Calculated properties

We ran transition-state theory on HSE06-D3(BJ)//r2SCAN+rVV10 on pentakis(dimethylamido)tantalum adsorbed on a full inhibitor layer of acetic acid (bound by AcOH + OH* → C2H3O2* + H2O; 3.4 per nm²), less one molecule per cell, on amorphous SiO₂ with 4.1×10¹⁴ OH/cm² (1.45 nm² supercell, gas pressure 10 Pa) (remark: not checked against measurements; one patch of a glass that a learned potential made; the slab has a lower form; with estimated vibrations) and found that its log10 of the equilibrium fractional coverage by the intact molecule at 250 °C, ignoring reactions is -8.1.
When MoO2Cl2 adsorbed on a full inhibitor layer of (dimethylamino)trimethylsilane (bound by SiMe3(NMe2) + H* → SiC3H9* + C2H7N; 2.7 per nm²), less one molecule per cell, on amorphous Al₂O₃ with 7.2×10¹⁴ OH/cm² (1.11 nm² supercell, gas pressure 10 Pa) is calculated with transition-state theory on optB88-vdW//r2SCAN+rVV10 (remark: not checked against measurements; one patch of a glass that a learned potential made; the slab has a lower form; with estimated vibrations), the log10 of the equilibrium fractional coverage by the intact molecule at 400 °C, ignoring reactions is -2.1.
We ran transition-state theory on rev-vdW-DF2//r2SCAN+rVV10 on (cyclopentadienyl)tris(dimethylamido)hafnium adsorbed on a full inhibitor layer of N,N-dimethylaniline (bound by PhNMe2 → C8H10N* + ½ H2; 1.9 per nm²) on bare ruthenium(0001) (1.57 nm² supercell, gas pressure 10 Pa) (remark: not checked against measurements; with estimated vibrations) and found that its log10 of the equilibrium fractional coverage by the intact molecule at 250 °C, ignoring reactions is -9.7.
We ran transition-state theory on r2SCAN+rVV10 on MoO2Cl2 adsorbed on a full inhibitor layer of CF3C2H4SH (bound by CF3C2H4SH + NH2* → C3H4SF3* + NH3; 3.4 per nm²), less one molecule per cell, on a-Si₃N₄ surface bearing 4.3 NH₂ groups and 4.3 NH groups per nm² (1.16 nm² supercell, gas pressure 10 Pa) (remark: not checked against measurements; one patch of a glass that a learned potential made; the reference layer relaxed to a lower form; the slab has a lower form; with estimated vibrations) and found that its log10 of the equilibrium fractional coverage by the intact molecule at 400 °C, ignoring reactions is -7.7.
We ran transition-state theory on optB88-vdW//r2SCAN+rVV10 on MoO2Cl2 adsorbed on a full inhibitor layer of 3-hexyne (bound by hexyne → C6H9* + ½ H2; 3.3 per nm²) on bare molybdenum(110) (1.54 nm² supercell, gas pressure 10 Pa) (remark: not checked against measurements; the adsorbed precursor is ionized, so this holds only at about one per cell; with estimated vibrations) and found that its log10 of the equilibrium fractional coverage by the intact molecule at 400 °C, ignoring reactions is -7.8.
When MoOCl4 adsorbed on HfO₂ (amorphous, bare surface) (1.19 nm² supercell, gas pressure 10 Pa) is calculated with transition-state theory on HSE06-D3(BJ)//r2SCAN+rVV10 (remark: not checked against measurements; one patch of a glass that a learned potential made; the adsorbed molecule has a nearly broken bond), the log10 of the equilibrium fractional coverage by the intact molecule at 250 °C, ignoring reactions is 0.0.
When (cyclopentadienyl)tris(dimethylamido)hafnium adsorbed on a full inhibitor layer of bis(dimethylamino)dimethylsilane (bound by SiMe2(NMe2)2 → SiC4H12N* + C2H6N*; 1.3 per nm²) on bare tungsten(110) (1.48 nm² supercell, gas pressure 10 Pa) is calculated with transition-state theory on optB88-vdW//r2SCAN+rVV10 (remark: not checked against measurements; with estimated vibrations), the log10 of the equilibrium fractional coverage by the intact molecule at 250 °C, ignoring reactions is -7.5.
We ran transition-state theory on rev-vdW-DF2//r2SCAN+rVV10 on tricarbonyl(trimethylenemethane)ruthenium adsorbed on a full inhibitor layer of acetic acid (bound by AcOH → C2H3O2* + ½ H2; 5.6 per nm²) on bare TiN(100) (1.78 nm² cell, gas at 10 Pa) (remark: not checked against measurements; with estimated vibrations) and found that its log10 of the equilibrium fractional coverage by the intact molecule at 250 °C, ignoring reactions is -10.7.
We ran transition-state theory on rev-vdW-DF2//r2SCAN+rVV10 on bis(cyclopentadienyl)cobalt adsorbed on a full inhibitor layer of acetylacetone (enol) (bound by Hacac → C5H7O2* + ½ H2; 2.7 per nm²) on bare copper(111) (1.48 nm² supercell, gas pressure 10 Pa) (remark: not checked against measurements; the inhibitors move aside, over an unknown barrier; with estimated vibrations) and found that its log10 of the equilibrium fractional coverage by the intact molecule at 250 °C, ignoring reactions is -7.0.